Calculated properties

When tetragonal Y4RuCu3 (space group P4/mmm) is calculated with PBEsol, the elastic stiffness constant C33 is 127.6 GPa, the elastic stiffness constant C44 is 40.63 GPa, the ν (Hill average) is 0.302, the speed of sound (longitudinal, polycrystalline) is 4.522 km/s, the transverse acoustic velocity v_T in polycrystalline form is 2.410 km/s and the Debye temperature derived from elastic moduli is 296.3 K.

We ran PBEsol on ScPd2In2 (space group P-3m1) and found that its elastic stiffness constant C33 is 240.2 GPa, its elastic stiffness constant C44 is 38.77 GPa, its Drude ħω_p (rms average over x, y and z) is 4.656 eV, its ab-plane unscreened plasma frequency is 4.085 eV, its c-axis Drude plasma frequency is 5.628 eV and its direction-averaged ρλ is 16.53 10⁻¹⁶ Ω m².